DFT results

compound, system, method, Sn–N distance to the leaving group [Å], imaginary frequency (absolute value) [cm⁻¹]
second transition state in the aqueous cleavage of the Sn-N bond of Sn(OH)3-NHSn(OH)3 (a cluster model of the oxidised surface of a nitride of Sn) by F⁻, "3 further explicit waters, etchant at 1 mol/L, a path on which the metal first binds the new group; at this point: Sn-N breaks", B3LYP-D4/C-PCM, 3.170, 121